DFT results

Bi3In3Sr2 (001) (#47), terminated by 2 Bi over Sr and, on the other side, terminated by Sr over In; r2SCAN+rVV10; mean surface energy γ 0.69 J m⁻²; isotropic part of the mean tensile surface stress 1.3 N/m
SrN2O6 (#205), native oxygen interstitial (O_{i}); HSE06; ε(+/0) − E_v 1.55 eV; E_c − ε(+/0) 4.33 eV; ε(0/-) − E_v 3.75 eV; E_c − ε(0/-) 2.13 eV; ε(-/2-) − E_v 4.37 eV; E_c − ε(-/2-) 1.51 eV